Calculated properties

Within r²SCAN, Ta$_{3}$C$_{2}$Si (P6$_{3}$/mmc) (-1.5% equibiaxial strain in (0001)) is found to have a strain along the (0001) plane normal of 2.012 %.
lithium hexafluoroaurate (R-3) (+0.8% equibiaxial strain in (0001)) was studied in PBEsol, where its strain along the (0001) plane normal equals -0.553 %.